Within r2SCAN ΔSCF on r2SCAN+rVV10 geometries, a surface O atom (bonded to Si, and to Zr of the adsorbate; 0.4 Å below the adsorbate-free surface's top heavy atom) beside the adsorbed product of the step O-Zr(NMe2)3* + H → O-Zr(NMe2)2(NMeCH2)* + H2 (earlier: Zr(NMe2)4 binds at O-H and loses NMe2 as HNMe2) on (101) face of alpha-cristobalite SiO2 carrying 4.9 hydroxyls per square nanometre as single silanols (coverage = 0.61/nm2) (remark: its lab check passed, but had no case like this; the product may have lower forms) is found to have an O 1s BE (vs. E_vac of the adsorbate-free surface, one-point calibration to experiment) of 536.15 eV, an O 1s core-level shift with respect to the substrate line of -1.82 eV, an O 1s XPS shift due to initial-state effects, measured from the substrate's own peak of -1.01 eV and an O 1s XPS shift due to final-state effects, measured from the substrate's own peak of -0.81 eV.
Within PBEsol ΔSCF on r2SCAN+rVV10 geometries, an O atom (bonded to 2 Ge of the surface) of reacted O3 (split into O (on Ge) and O2 (on Ge)) on germanium (100) surface (2×1) whose dimers each carry one hydrogen atom and one OH group, with all the groups on the same side of the row (coverage = 0.78/nm2) (remark: other products may be lower) is found to have an O 1s BE (vs. E_vac of the adsorbate-free surface, one-point calibration to experiment) of 535.09 eV.
Within r2SCAN ΔSCF on r2SCAN+rVV10 geometries, an O atom (bonded to C and Si, and to Si of the surface; O-C 1.45 Å, O-Si 1.99 Å, O-surface Si 1.65 Å) of intact adsorbed Si(OEt)4 on bare β-Si3N4(0001) (coverage 0.67 per nm²) (remark: its lab check passed, but had no case like this; the surface is metastable, as it has a lower form; partly dissociated, with a bond stretched by over 18%) is found to have an O 1s BE (vs. E_vac of the adsorbate-free surface, one-point calibration to experiment) of 538.57 eV.
An O atom (bonded to 1 Mg at 1.92 Å, 1 Hf at 1.95 Å and 1 Ti at 1.96 Å; bonded to the added Mg; 2.0 Å into the monoclinic HfO2(010) from the electrode's outer plane) at Mg on Hf's site (3.2 Å into the monoclinic HfO2(010) from the electrode's outer plane) in a stack of monoclinic HfO2(010) between TiN(001) electrodes was studied in r2SCAN ΔSCF (remark: atoms' shifts narrowly missed their lab check; one small model of the interface; the stack has a lower, rebuilt form; the oxide's binding energies are probably too high), where its O 1s core-electron binding energy (CEBE) from the Fermi level, with one-line calibration to experiment equals 530.24 eV.
A surface O atom (bonded to Si, and to W of the adsorbate; 0.1 Å below the adsorbate-free surface's top heavy atom) beside the adsorbed product of the step O-H* + WF6 → O-WF5* + HF on Si0.5Ge0.5(100), with OH on each dimer's Si and H on its Ge, on alternate sides of the row (coverage 0.82 per nm²) was studied in r2SCAN ΔSCF on r2SCAN+rVV10 geometries (remark: its lab check passed, but had no case like this; one random arrangement of the alloy; the product may have lower forms; less sure, as electrons probably drifted into a level that the hole pulls down), where its O 1s BE (vs. E_vac of the adsorbate-free surface, one-point calibration to experiment) equals 536.43 eV.
A surface O atom (bonded to H and 2 Ga; 0.1 Å below the adsorbate-free surface's top heavy atom) beside reacted H2S (split into SH (on Ga) and H (on O)) on bare (010)-oriented β-Ga2O3 surface (coverage = 0.73/nm2) was studied in PBEsol ΔSCF on r2SCAN+rVV10 geometries (remark: its lab check passed, but had no case like this; the surface is metastable, as it has a lower form; other products may be lower), where its O 1s BE (vs. E_vac of the adsorbate-free surface, one-point calibration to experiment) equals 538.46 eV and its O 1s core-level shift with respect to the substrate line equals 2.04 eV.
Within HSE06 ΔSCF on r2SCAN+rVV10 geometries, a surface O atom (bonded to 2 Sn, and to In of the adsorbate; 0.7 Å below the adsorbate-free surface's top heavy atom) beside the adsorbed product of the step O-H* + InMe3 → O-InMe2* + CH4 on hydroxylated rutile-phase SnO2(110) with 4.7 on-top OH and 4.7 bridging OH per square nanometre (coverage = 0.78/nm2) (remark: its lab check passed, but had no case like this; the product may have lower forms) is found to have an O 1s BE (vs. E_vac of the adsorbate-free surface, one-point calibration to experiment) of 535.85 eV and an O 1s core-level shift with respect to the substrate line of -0.19 eV.
An O atom (bonded to 2 Si of the surface; O-surface Si 1.65 to 1.67 Å) of reacted RuO4 (split into ORu (on Si) and 3 × O (on Si)) on silicon (100) surface (2×1) whose dimers each carry one hydrogen atom and one NH2 group, with all the groups on the same side of the row (coverage = 0.85/nm2) was studied in HSE06 ΔSCF on r2SCAN+rVV10 geometries (remark: its lab check passed, but had no case like this; other products may be lower), where its O 1s BE (vs. E_vac of the adsorbate-free surface, one-point calibration to experiment) equals 535.35 eV.
A surface O atom (bonded to 2 Hf, and to Si of the adsorbate; 1.3 Å below the adsorbate-free surface's top heavy atom) beside intact adsorbed SiMeCl3 on amorphous HfO2 surface at a coverage of 6.7 OH per nm² (coverage = 0.84/nm2) was studied in r2SCAN ΔSCF on r2SCAN+rVV10 geometries (remark: its lab check passed, but had no case like this; one small patch, and a learned potential made the glass; at best metastable, as a reacted form is lower; a bond of the surface opens), where its O 1s BE (vs. E_vac of the adsorbate-free surface, one-point calibration to experiment) equals 535.87 eV, its O 1s core-level shift with respect to the substrate line equals 1.52 eV, its O 1s XPS shift due to initial-state effects, measured from the substrate's own peak equals 0.97 eV and its O 1s XPS shift due to final-state effects, measured from the substrate's own peak equals 0.55 eV.
Within HSE06 ΔSCF on r2SCAN+rVV10 geometries, a surface O atom (bonded to Zn, and to Sn of the adsorbate; accepting an H bond from O; 0.5 Å above the adsorbate-free surface's top heavy atom) beside the adsorbed product of the step O-Sn(iPr)(NMe2)2* + H2O → O-Sn(iPr)(NMe2)(OH)* + HNMe2 (earlier: Sn(iPr)(NMe2)3 binds at O-H and loses NMe2 as HNMe2) on hydroxylated wurtzite ZnO(0001) (5.6 bridging OH/nm²) (coverage = 0.92/nm2) (remark: its lab check passed, but had no case like this; the slab has an unscreened polarization field; the slab's own field lowers the top's lines by roughly 0.2 eV against the substrate's; the product may have lower forms) is found to have an O 1s BE (vs. E_vac of the adsorbate-free surface, one-point calibration to experiment) of 532.04 eV and an O 1s core-level shift with respect to the substrate line of -1.07 eV.
Within r2SCAN ΔSCF on r2SCAN+rVV10 geometries, a surface O atom (bonded to H and Al, and to Mo of the adsorbate; donating an H bond to O; 0.1 Å above the adsorbate-free surface's top heavy atom) beside intact adsorbed MoO2Cl2 on AlN(0001), with OH on three in four of the top Al atoms and H2O on the rest (coverage 1.00 per nm²) (remark: its lab check passed, but had no case like this; the slab has an unscreened polarization field; the surface is metastable, as it has a lower form; the slab's own field lowers the top's lines by roughly 0.55 eV against the substrate's) is found to have an O 1s BE (vs. E_vac of the adsorbate-free surface, one-point calibration to experiment) of 536.43 eV.
An O atom (in C11H10Co2O5; bonded to C, and to W of the surface; one of 2 alike) of the adsorbed product of the step CCTBA → CO* + C11H10Co2O5* (CCTBA dissociates at its Co-C bond) on pristine tungsten (110) substrate (coverage = 0.88/nm2) was studied in r2SCAN ΔSCF on r2SCAN+rVV10 geometries (remark: its lab check passed, but had no case like this; the product may have lower forms), where its E_B(O 1s) (E_F = 0, calibrated to one experimental line) equals 530.77 eV.
An O atom (bonded to S, and to Si and Ti of the surface) of intact adsorbed SO2 on pristine C54 TiSi2(001) (coverage = 0.64/nm2) was studied in RPBE ΔSCF on r2SCAN+rVV10 geometries (remark: its lab check passed, but had no case like this; the thin slab distorts; the surface is metastable, as it has a lower form; at best metastable, as a reacted form is lower), where its E_B(O 1s) (E_F = 0, calibrated to one experimental line) equals 531.92 eV.
A surface O atom (bonded to 2 Zr, and to Zr of the adsorbate; 0.3 Å below the adsorbate-free surface's top heavy atom) beside the adsorbed product of the step O-H* + (O)2Zr(NMe2)2* → (O)3Zr(NMe2)* + HNMe2 (earlier: Zr(NMe2)4 binds at O-H and loses NMe2 as HNMe2, then the grafted group loses NMe2 as HNMe2 to another O-H) on OH-terminated m-ZrO2(-111) (4.5 bridging OH nm⁻²) (coverage = 0.75/nm2) was studied in PBEsol ΔSCF on r2SCAN+rVV10 geometries (remark: its lab check passed, but had no case like this; the product may have lower forms), where its O 1s BE (vs. E_vac of the adsorbate-free surface, one-point calibration to experiment) equals 534.58 eV and its O 1s core-level shift with respect to the substrate line equals -0.24 eV.
An O atom (in ORu; bonded to Ru, and to 2 Ta of the surface) of reacted RuO4 (split into ORu (on Ta) and 3 × O (on Ta)) on bare Ta(110) (coverage 0.81 per nm²) was studied in RPBE ΔSCF on r2SCAN+rVV10 geometries (remark: its lab check passed, but had no case like this; other products may be lower), where its E_B(O 1s) (E_F = 0, calibrated to one experimental line) equals 530.57 eV.
Within HSE06 ΔSCF on r2SCAN+rVV10 geometries, a surface O atom (bonded to 2 H and 2 La; donating an H bond to F, donating an H bond to O; 0.2 Å above the adsorbate-free surface's top heavy atom) beside the adsorbed product of the step O-H* + WF6 → O-WF5* + HF on (0001) face of hexagonal-phase La2O3 after hydroxylation, with OH at an areal density of 10.0 nm⁻² (coverage = 0.83/nm2) (remark: its lab check passed, but had no case like this; one of several forms of this termination; the surface is metastable, as it has a lower form; the product may have lower forms; a little less sure, as it converged slowly) is found to have an O 1s BE (vs. E_vac of the adsorbate-free surface, one-point calibration to experiment) of 536.13 eV.
An O atom (bonded to 1 Ti at 1.99 Å and 2 Hf at 2.00 to 2.21 Å; 3.2 Å from the defect's centre; 1.9 Å into the monoclinic HfO2(001) from the electrode's outer plane) at C on O's site (1.5 Å outside the electrode's outer plane) in a stack of m-phase HfO2(001) contacted on both sides by Ti3AlC(001) was studied in LAK ΔSCF on r2SCAN geometries (remark: atoms' shifts narrowly missed their lab check; one small model of the interface; atoms move off their sites; the stack's own moments are left out; the oxide's binding energies are probably too high), where its O 1s core-electron binding energy (CEBE) from the Fermi level, with one-line calibration to experiment equals 530.56 eV.
Within PBEsol ΔSCF on r2SCAN+rVV10 geometries, an O atom (bonded to C and Hf) of intact adsorbed Hf(OtBu)4 on pristine ruthenium (0001) substrate (coverage = 0.63/nm2) (remark: its lab check passed, but had no case like this) is found to have an E_B(O 1s) (E_F = 0, calibrated to one experimental line) of 530.95 eV.
A surface O atom (bonded to 5 Al; 2.1 Å below the adsorbate-free surface's top heavy atom; one of 3 alike) beside reacted SiMe2Cl2 (split into C2H6ClSi (on O) and Cl (on Al)) on bare α-Al2O3(0001) (coverage 0.73 per nm²) was studied in PBEsol ΔSCF on r2SCAN+rVV10 geometries (remark: its lab check passed, but had no case like this; other products may be lower), where its O 1s BE (vs. E_vac of the adsorbate-free surface, one-point calibration to experiment) equals 535.98 eV and its O 1s core-level shift with respect to the substrate line equals 0.52 eV.